Q: What does a mean-field microkinetic model on r2SCAN+rVV10//rev-vdW-DF2 (worse than guessing on published processes) give for two-step (AB) thermal ALD of Ir on single-crystal Ir(111), A = IrH(PF$_{3}$)$_{4}$, B = CH$_{3}$CH$_{2}$OH (doses: 10 Pa for 2 s then 100 Pa for 10 s, with 5 s purges) (remark: this model missed its lab check; unlimited, CVD-like growth from an endless supply of gas, with solid C favoured; not yet steady)?
A: The net Ir deposition per ALD cycle at 100 °C is 0.19 atoms/nm².